First-principles data

tetragonal BeHg$_{4}$Te$_{5}$ (space group I$\bar{4}$)
functional: mBJ
electron band mass: 0.06 mₑ